DFT results

crystal	space group	system	method	shortest Si-C distance (among the unstrained crystal's neighbours, at the highest stress) [Å]	longest Si-C distance (among the unstrained crystal's neighbours, at the highest stress) [Å]
cubic SiC	F-43m	stretched along [100] with all other stress components relaxed to a constant 2 GPa hydrostatic tension, stress and strain in excess of their hydrostatic values	r²SCAN	2.13	2.13